First-principles data

## CuO (P42/mmc), (100) biaxial strain, ε_∥ = +4.5%, ε_⊥ = 0
TPSS results
mean density of states in a window of roughly ±0.2 eV centred on E_F: 0.569 states/eV per atom
mean Fermi velocity ⟨v_F⟩: 2.915 10⁵ m/s

## Nb2Ta2CN3 (I4/mmm), pressurized to 2.5 GPa
LAK results
mean density of states in a window of roughly ±0.2 eV centred on E_F: 0.448 states/eV per atom

## SrCaTiFeO6 (F-43m)
GGA-PBEsol results
mean density of states in a window of roughly ±0.2 eV centred on E_F: 0.313 states/eV per atom
spin polarization near the Fermi level: -98.99 %
largest local spin magnetic moment μ_spin: 1.663 μ_B

## FeRuNb2 (P4/mmm)
GGA-PBEsol results
mean density of states in a window of roughly ±0.2 eV centred on E_F: 0.842 states/eV per atom
mean Fermi velocity ⟨v_F⟩: 3.285 10⁵ m/s
spin polarization near the Fermi level: 34.29 %
largest local spin magnetic moment μ_spin: 1.526 μ_B

## LaPt4In (F-43m)
rev-vdW-DF2 results
mean density of states in a window of roughly ±0.2 eV centred on E_F: 0.464 states/eV per atom

## PbSi3 (P-4m2)
r²SCAN results
mean density of states in a window of roughly ±0.2 eV centred on E_F: 0.046 states/eV per atom

## Al4CuRu (P4/mmm)
GGA-PBE results
remark: doubtful: the k-mesh, or the interpolation on it, may be too coarse
mean density of states in a window of roughly ±0.2 eV centred on E_F: 0.349 states/eV per atom

## NbW (Cmmm)
GGA-PBE results
mean density of states in a window of roughly ±0.2 eV centred on E_F: 0.660 states/eV per atom
mean Fermi velocity ⟨v_F⟩: 7.143 10⁵ m/s
shear modulus (VRH average): 78.02 GPa
Young's modulus (Voigt–Reuss–Hill average): 210.7 GPa